First-principles data

At the r2SCAN+rVV10 level, SSeTeZr (space group P21/m) shows a √⟨u²⟩ per Cartesian component for Zr at 298 K of 0.088 angstrom, a √⟨u²⟩ per Cartesian component for Te at 298 K of 0.102 angstrom, a √⟨u²⟩ per Cartesian component for Se at 298 K of 0.104 angstrom and a √⟨u²⟩ per Cartesian component for S at 298 K of 0.089 angstrom.
At the DFT-r2SCAN level, BaGaGeH (space group P3m1) (remark: signs depend on the cell's orientation) shows a piezoelectric stress coefficient e15 of 0.23 C/m2, a piezoelectric stress coefficient e22 of 0.07 C/m2, a piezoelectric stress coefficient e31 of -0.41 C/m2 and a piezoelectric stress coefficient e33 of 0.20 C/m2.
According to r2SCAN+rVV10, KLaSe4Si (space group P21) has a √⟨u²⟩ per Cartesian component for K at 298 K of 0.174 angstrom, a √⟨u²⟩ per Cartesian component for La at 298 K of 0.119 angstrom, a √⟨u²⟩ per Cartesian component for Si at 298 K of 0.113 angstrom and a √⟨u²⟩ per Cartesian component for Se at 298 K of 0.130 angstrom.
At the DFT-r2SCAN level, kesterite BeCu2Se4Sn shows a formation energy per atom of -0.48 eV/atom.
At the DFT-r2SCAN level, AsCdGeP (space group Cc) shows an average high-frequency dielectric constant ε∞ of 12.42.
According to DFT-r2SCAN, Cu3S2Te2V (space group Cmm2) has a distance between the nearest vanadium and sulfur atoms of 2.21 angstrom, a distance between the nearest copper and sulfur atoms of 2.29 angstrom and a distance between the nearest vanadium and tellurium atoms of 2.55 angstrom.
According to DFT-r2SCAN, Ba2CaWO6 (space group I4/m) (at 300 K) has a wavenumber below which modes carry 50% of the heat in a polycrystal with 100 nm grains of 111 cm-1 and a wavenumber below which modes carry 90% of the heat in a polycrystal with 100 nm grains of 363 cm-1.
According to r2SCAN+rVV10, Ag2Bi2Al2S3Cl8 (space group P-62c) has an rms thermal displacement of Ag atoms parallel to c at 298 K of 0.226 angstrom, a square root of the mean-square displacement (MSD) of Ag along an axis normal to c at 298 K of 0.159 angstrom, an rms thermal displacement of Bi atoms parallel to c at 298 K of 0.132 angstrom, a square root of the mean-square displacement (MSD) of Bi along an axis normal to c at 298 K of 0.151 angstrom, an rms thermal displacement of Al atoms parallel to c at 298 K of 0.130 angstrom and a square root of the mean-square displacement (MSD) of Al along an axis normal to c at 298 K of 0.152 angstrom.
At the r2SCAN+rVV10 and r2SCAN level, ordered Ba0.2Sr0.8Te (space group I4/mmm) shows a Fröhlich polaron constant α of conduction electrons of 1.63, an electron polaron binding energy Ep of 33 meV, a polaron mass for electrons of 0.54 m_0, an αh of 1.78, an Eb (hole polaron) of 36 meV and a polaron-renormalized hole effective mass of 0.81 m_0.
According to HSE06 + spin-orbit coupling, HgMg2Te3 (space group Cc) has an undoped Seebeck coefficient α at 900 K (scattering rate ∝ DOS) of -992 μV K⁻¹.
At the DFT-r2SCAN level, InNa5S4 (space group P21/m) shows a static dielectric constant κ of 9.1.
According to DFT-r2SCAN, InNbO4 (indium orthoniobate) (space group P2/c) has a static dielectric constant κ of 19.7.